[HSE] trigonal NbTi5C6 in P-3m1, W incorporated on the Ti sublattice (site 1 of 3), substituted fraction x = 1/20: electronic density of states near the Fermi level (within about 0.4 eV) = 0.192 states/eV per atom